{"compound": "monoclinic (P21/c) ZrO2 with Y on 6.25% of the cation sites and compensating vacancies on 1.56% of the O sites", "system": "clamped to the polar phase's (111) plane at +1% biaxial strain, in its own lowest orientation, one quasi-random Zr30Y2O63 cell", "method": "r²SCAN+rVV10", "density (ρ) [g/cc]": 6.007, "effective frequency of the polar phonons [1/cm]": 339}
{"compound": "threefold-coordinated Si atom (C_3≡Si•) near the interface of SiO₂ on polar 4H-SiC faces", "system": "0.8 Å into the 4H-SiC from interface 1, the Si face, (0001), of 4H-SiC against SiO2, total charge 0, reaction: Si• + NH3 → Si-NH2 + H", "method": "r²SCAN+rVV10", "remark": "one path at one site in one model; an end point may not be fully relaxed; more than one step, with one saddle converged; not checked against measurements", "energy at the top of the minimum-energy path relative to the unreacted neutral dangling bond and isolated NH₃ [eV]": 2.05}
{"compound": "monoclinic hafnium oxide", "space_group": "No. 14", "system": "Ru interstitial (Ruᵢ), μ_tot(q = -1) = 1 μB, μ_tot(q = -2) = 0 μB", "method": "DFT-HSE06", "remark": "one charge is never the lowest (negative U)", "E(1-/2-) - E_VBM [eV]": 4.75, "E_CBM - E(1-/2-) [eV]": 0.97}
{"compound": "a-In–Ga–Zn–O with cation ratio In:Ga:Zn = 1:3:2", "system": "Ga atom (neighbours O at 1.83, 1.93, 1.95 and 2.01 Å; H at 1.81 Å; nearest metal Zn at 2.89 Å; 1.81 Å from the defect) at an O vacancy holding two H (charge +2; as one H on metal and a hydroxyl; the missing O was bonded to 2 In and 1 Ga; nearest metals Ga at 1.9 Å, In at 2.1 Å, In at 2.2 Å, Ga at 3.2 Å and Ga at 3.2 Å)", "method": "LAK on r²SCAN geometries", "remark": "such values missed their lab check; a learned potential made the glass", "⁷¹Ga quadrupole coupling constant (C_Q) [MHz]": 7.3, "quadrupolar asymmetry": 0.69}
{"compound": "theta-alumina", "system": "H-H pair (Hᵢ–Hᵢ), charge-state-specific ground-state geometry", "method": "DFT-HSE06", "remark": "not checked against measurements", "relaxation volume ΔV_rel of the 0 charge state [Å³]": 6.1, "slope of the defect formation energy versus biaxial strain in the (001) plane (tensile positive) for charge state 0 [meV/%]": -122, "strain derivative of the defect formation energy under uniaxial tension along [100], charge state 0 [meV/%]": -67}
{"compound": "Si(001)/SiO₂ system", "system": "Si dangling bond (backed by three Si, a centre of the Pb family) near the interface, 0.9 Å into the Si from interface 1, total charge +1, reaction: Si-H + H in a bond of the channel → bare Si + H2", "method": "r²SCAN + transition-state theory with a kT/h prefactor", "remark": "one path at one site in one model; the H2 is bound to the site; may include a change elsewhere in the stack; the same calculation in HSE06 missed its lab check", "order of magnitude, log10(k/s⁻¹), of the forward rate with zero-point vibrational energy correction at 125 °C": 0.3, "order of magnitude, log10(k/s⁻¹), of the forward rate with zero-point vibrational energy correction at 400 °C": 5.7, "zero-point-corrected log10 of the reverse reaction rate in s⁻¹ at 125 °C": 10.9, "zero-point-corrected log10 of the reverse reaction rate in s⁻¹ at 400 °C": 12.0}
{"compound": "aqueous conversion of [Co(H3SiO4)2(H2O)4] (octahedral, quartet, ligand bound by 2 O, protonated at O ×6) to [Co(H3SiO4)2(H2O)3] (trigonal bipyramidal, quartet, ligand bound by 2 O, protonated at O ×6)", "system": "balanced by liquid water; ligand, in any protonation state: silicate", "method": "ωB97M-V/SMD//B3LYP-D4 with no outer waters", "remark": "not checked against measurements", "standard Gibbs energy change at 25 °C [kJ mol⁻¹]": 4.3}
{"compound": "amorphous In-Ga-Zn oxide (In:Ga:Zn = 1:2:1)", "system": "In atom (bonded to 5 O; 3.47 Å from the defect) at interstitial H (charge -1; as a hydroxyl; nearest metals In at 2.6 Å, Ga at 2.6 Å, In at 2.6 Å, Ga at 2.9 Å and Ga at 3.3 Å)", "method": "HSE06 on r²SCAN geometries", "remark": "such values missed their lab check, which had only other elements; a learned potential made the glass; metals trap two of the electrons, and in HSE06 such forms are almost never as stable as charge +1; includes a lasting rearrangement of the glass; the sign means little, as η is near 1", "C_Q (e²qQ/h) of ¹¹⁵In [MHz]": -220}
{"compound": "free-standing graphene sheet with a six-atom vacancy (one ring), N substituted at its 6 edge sites and one CH₄ molecule on top", "method": "HSE06-D3(BJ) on r²SCAN+rVV10 geometries", "remark": "r2SCAN+rVV10 missed its lab check on the few such cases measured; one such state, which may not be the lowest", "energy relative to the free gas (dissociated and chemisorbed) [eV]": -0.60}
{"compound": "O vacancy near the amorphous HfO₂/amorphous In₂O₃ interface", "system": "0.6 Å into the amorphous In2O3 from interface 1, total charge 0, reaction: the O vacancy + H2 → 2 H on its cations", "method": "r²SCAN + transition-state theory with a kT/h prefactor", "remark": "one path at one site in one model; not checked against measurements", "order of magnitude, log10(k/s⁻¹), of the forward rate with zero-point vibrational energy correction at 125 °C": 0.5, "order of magnitude, log10(k/s⁻¹), of the forward rate with zero-point vibrational energy correction at 400 °C": 5.8, "zero-point-corrected log10 of the reverse reaction rate in s⁻¹ at 125 °C": 1.0, "zero-point-corrected log10 of the reverse reaction rate in s⁻¹ at 400 °C": 6.1}
{"compound": "amorphous La2Si2O7", "system": "reaction Si-O + H2O → Si-OH + H-O of one molecule with one Si-O bond, at one 1.61 Å bond picked for a low transition state, with the attacked Si bonded to 4 O, and the leaving O to 1 Si and 2 La at angles of 115° and 144° to the bond", "method": "r²SCAN+rVV10", "remark": "a learned potential made the glass; other bonds change too", "ΔZPE of the pre-reaction complex (vs. free molecule + bare glass) [eV]": 0.11}
{"compound": "an O vacancy in amorphous In-Ga oxide (In:Ga = 1:5)", "system": "180-atom sample no. 5", "method": "DFT-r2SCAN", "remark": "a learned potential made the glass; not checked against measurements", "long-range Em from the lowest-energy site in the +2 charge state [eV]": 1.40}
{"compound": "gas-phase dissociative electron attachment e⁻ + GeMe(OH)3 → Ge(OH)3 + CH3⁻", "method": "ωB97M-V//ωB97X-D3(BJ)", "remark": "not checked against measurements", "thermochemical threshold at 0 K [eV]": 3.42}
{"compound": "clean molybdenum (110) surface", "system": "reaction Mo(CO)6 → Mo(CO)5* + CO* at a full inhibitor layer of benzenethiol (bound by PhSH → C6H5* + S* + ½ H2; 2.0 per nm²), 1.54 nm² supercell", "method": "r²SCAN+rVV10", "Bader partial charge on the reacting C atom in the transition-state structure [e]": 0.17}
{"compound": "(1̄11) surface of hydroxylated monoclinic ZrO₂, 4.5 bridging OH groups per nm², following adsorption of 3.0 HF per nm²", "system": "1.33 nm² surface cell", "method": "HSE06//r²SCAN+rVV10", "remark": "a rebuilt layer, which a real surface needn't reach", "slab VBM vs. vacuum [eV]": -7.82, "LUMO level of the slab relative to vacuum [eV]": -2.32}
{"compound": "hydrogenated a-SiC containing 42 atom % H (Si₄₀C₄₄H₆₀ supercell)", "system": "reaction Si-Si + NH3 → Si-NH2 + H-Si of one molecule with one Si-Si bond, one representative reaction site, Si(a)–Si(b) = 2.33 Å, attacked Si(a) bonded to 1 H, 1 C, 2 Si, leaving Si(b) bonded to 3 C, 1 Si, ∠Si(a)–Si(b)–X = 99°, 103°, 114°", "method": "rev-vdW-DF2 on r²SCAN+rVV10 geometries", "remark": "barely checked against measurements; the glass is a bond-switching model; other bonds change too; probably about 0.2 eV too low, to judge by coupled cluster on molecules", "activation energy relative to the molecule's lowest-energy state next to the bond [eV]": 1.71}
{"compound": "gas-phase dissociative electron attachment e⁻ + In(MeCp)Me2 → InMe2 + MeCp⁻", "method": "B2GP-PLYP-D3(BJ)//ωB97X-D3(BJ)", "remark": "not checked against measurements", "thermochemical threshold at 0 K [eV]": 0.97}
{"compound": "gas-phase reaction B(OEt)3 + NH3 → B(NH2)(OEt)2 + EtOH", "method": "ωB97M(2)//PBE0-D3(BJ)", "remark": "not checked against measurements; the barrier from the reactants' complex may be much higher", "apparent enthalpy barrier of the single step at 298 K, relative to infinitely separated reactants [kJ mol⁻¹]": 104.6}
{"compound": "wurtzite AlN with Hf on 6.25% of the cation sites and compensating vacancies on 2.08% of the cation sites", "system": "(0001) film at -1% biaxial strain, one quasi-random Al44Hf3N48 cell", "method": "r²SCAN+rVV10", "Al effective coordination number": 4.0, "average length of bonds to Al [angstrom]": 1.883, "Hf effective coordination number": 4.2, "average length of bonds to Hf [angstrom]": 2.040, "N effective coordination number": 3.9, "average length of bonds to N [angstrom]": 1.889}
{"compound": "Si(100)-(2×1), with one H on each dimer atom", "system": "etch step (*O)(*Si)(*SiH)SiH + HCl(g) → (*O)(*Si)SiHCl + *SiH2 (HCl breaking the Si-Si dimer bond; O inserted in one of its back bonds), 1.18 nm² cell", "method": "ωB97M-V//r²SCAN+rVV10", "remark": "r2SCAN+rVV10 missed its lab check on barriers", "intrinsic barrier from the adsorbed state [eV]": 1.73, "transition-state energy relative to the separated reactants [eV]": 1.44, "Ea,rev [eV]": 2.82}
{"compound": "HfSiO4", "space_group": "I41/amd", "system": "B on Si's site next to F on O's site, charge 0, Cs symmetry, local vibrational mode: the 2nd highest of 3", "method": "DFT-r2SCAN", "remark": "its lab check passed, but had no case like this; may lie within the host's longitudinal optical band", "harmonic frequency ω [1/cm]": 1137, "harmonic LVM frequency for ¹⁰B instead of ¹¹B at the defect B site [1/cm]": 1167}
{"compound": "the reaction CH3C(O)NCH* + O* → CH3C(O)NC* + OH* on Rh(111)", "method": "harmonic transition-state theory on RPBE//rev-vdW-DF2", "log10 k_fwd (s⁻¹ per site, unit coverages) at 200 °C": -0.8, "log10 k_fwd (s⁻¹ per site, unit coverages) at 300 °C": 1.8, "log10 k_fwd (s⁻¹ per site, unit coverages) at 400 °C": 3.7, "log10 of the reverse reaction rate per site in s⁻¹ at unit coverages and 300 °C": -1.3}
{"compound": "a (111) superlattice of perovskite SrTiO3 and CaZrO3", "system": "1 and 1 cation planes in turn, stress-free, space group Pc, pseudocubic axes a ≤ b ≤ c", "method": "r²SCAN+rVV10", "remark": "this method missed its lab check; the cell is polar, so this may be a frozen ferroelectric's response; omits the quantum motion that keeps real SrTiO3 non-polar", "a-axis soft-mode frequency [1/cm]": 131, "soft-mode frequency (E ∥ b) [1/cm]": 188, "c-axis soft-mode frequency [1/cm]": 188, "a-axis soft-mode contribution normalized to the a-axis ionic dielectric constant": 0.19, "soft-mode share of the b-axis lattice permittivity": 0.26, "proportion of the ionic dielectric response along c arising from the soft phonon": 0.26}
{"compound": "amorphous SiO₂ film on a β-Ga₂O₃(010) substrate", "system": "Ga atom (bonded to 5 O at 1.77 to 2.02 Å; 0.5 Å into the amorphous SiO2 from the interface) in a stack", "method": "r²SCAN ΔSCF on HSE06 geometries", "remark": "atoms' shifts narrowly missed their lab check; one small model of the interface; includes this model's interface dipole", "Ga 2p core-level shift relative to the mean binding energy inside the β-Ga₂O₃ [eV]": 0.93}
{"compound": "yttrium rhodium silicide (YRh₂Si₂)", "space_group": "No. 139", "system": "crystal structure from r2SCAN", "method": "LAK + Boltzmann transport with a constant mean free path", "remark": "the same calculation in r2SCAN missed its lab check", "Hall carrier concentration nH at 295 K (from the magnitude of the mean RH) [×10²² cm⁻³]": 1.48, "Hall mobility μH at 295 K per nanometer of mean free path [cm²/Vs]": 2.66}
{"compound": "β-silicon nitride", "space_group": "No. 176", "system": "Fe incorporated on the Si sublattice (FeSi), charge 0, spin 2, about Cs symmetry, nucleus: Si with 4 N at 1.71 to 1.74 Å, 3.08 Å from the atom with the most spin, mean of 6 alike", "method": "PBEsol on HSE06 geometries", "remark": "the ground state is unsure; the isotropic part lacks core polarization", "Fermi-contact hyperfine coupling a for silicon-29 [MHz]": -4.69, "b(²⁹Si) (A∥ = a + 2b) [MHz]": -0.69}
{"compound": "gaseous MnOBr", "system": "name: bromooxomanganese", "method": "ωB97X-D3(BJ)", "d(Mn–O) [angstrom]": 1.779, "d(Mn–Br) [angstrom]": 2.327, "∠Br–Mn–O [degrees]": 180}
{"compound": "rhombohedral BaTiO3", "space_group": "R3m", "system": "Cu on Ti's site", "method": "DFT-r2SCAN", "r_min(Cu–O), charge state q = -1 [angstrom]": 2.03, "displacement of Cu from the lattice site in charge state -1 [angstrom]": 0.11, "r_min(Cu–O), charge state q = -2 [angstrom]": 2.04, "displacement of Cu from the lattice site in charge state -2 [angstrom]": 0.10, "r_min(Cu–O), charge state q = -3 [angstrom]": 2.09, "displacement of Cu from the lattice site in charge state -3 [angstrom]": 0.04}
{"compound": "amorphous In-Ga-Zn oxide (In:Ga:Zn = 5:1:6)", "system": "O atom (bonded to 3 In and 1 Zn; 2.40 Å from the defect) at interstitial H (charge -1; as H on metal; nearest metals Zn at 1.6 Å, Zn at 1.7 Å, In at 2.7 Å, In at 3.4 Å and Ga at 3.6 Å)", "method": "DFT-r2SCAN", "remark": "such values missed their lab check; a learned potential made the glass; usually not the lowest form at this charge; includes a lasting rearrangement of the glass", "NQCC C_Q for ¹⁷O [MHz]": 2.68, "quadrupolar asymmetry": 0.53}
{"compound": "amorphous InGaO_x (In/Ga = 1/1)", "system": "O atom (neighbours Ga at 1.95 Å (which has 5 O), In at 2.08 Å (5 O), In at 2.27 Å (6 O), In at 2.39 Å (6 O)), pristine, quenched model 2, 1 eV broadening, energies calibrated against the measured ZnO peak", "method": "r²SCAN with a full core hole", "remark": "not checked against measurements; a learned potential made the glass", "σ_peak (O K-edge absorption, 1st of 3 peaks) [Mb]": 1.05, "O K-edge absorption cross section at the 2nd of 3 peaks [Mb]": 0.82, "maximum cross-section of the 3rd of 3 peaks in the O K-edge absorption spectrum [Mb]": 0.62}
{"compound": "a-In–Ga–Zn–O with cation ratio In:Ga:Zn = 4:2:3", "system": "In atom (neighbours O at 2.07, 2.08, 2.11, 2.12 and 2.25 Å; nearest metal Zn at 3.04 Å), quenched structure 4, no defects", "method": "DFT-r2SCAN", "remark": "not checked against measurements; a learned potential made the glass", "initial-state contribution to the In 1s binding energy shift from the average over In atoms in the defect-free film [eV]": -0.04}
{"compound": "amorphous In-Ga-Zn oxide (In:Ga:Zn = 1:1:4)", "system": "O atom (neighbours Zn at 2.08 Å (which has 4 O), Zn at 2.12 Å (5 O), In at 2.15 Å (6 O), In at 2.18 Å (6 O)), defect-free, quenched sample 2, 1 eV broadening, energy scale calibrated to ZnO's measured peak", "method": "r²SCAN with half a core hole", "remark": "not checked against measurements; a learned potential made the glass", "σ_peak (O K-edge absorption, 1st of 3 peaks) [Mb]": 1.07, "O K-edge absorption cross section at the 2nd of 3 peaks [Mb]": 0.84, "maximum cross-section of the 3rd of 3 peaks in the O K-edge absorption spectrum [Mb]": 0.88}